First-principles data

At the rev-vdW-DF2 level, Cs2HgPdBr6 (No. 139) shows a formation energy per atom of -1.02 eV atom⁻¹.
According to DFT-PBEsol, Sc2HfZrN4 (No. 123) has a formation energy per atom of -2.06 eV atom⁻¹.